[SevenNet-0+D3(BJ) (machine-learned potential)] monoclinic barium aluminate (C2) (remark: doubtful: the cell is unstable against strain in DFT): bulk modulus = 87 GPa
[GFN1-xTB (tight binding)] triclinic Sn4Ge10SiC (P1): bulk modulus = 48 GPa